DFT results

W_Hf defect near the amorphous HfO2/1L WS2 interface, site in the amorphous HfO2 film, 5.7 Å off interface 1, CN = 6 (O)
functional: HSE06+D3(BJ)
remark: one site in one model; one charge is only metastable; this method missed its lab check
transition level above valence band of monolayer WS2 (+1/0): 2.32 eV
transition level below conduction band of monolayer WS2 (+1/0): -0.25 eV
transition level above valence band of amorphous HfO2 (+1/0): 3.61 eV
transition level below conduction band of amorphous HfO2 (+1/0): 1.94 eV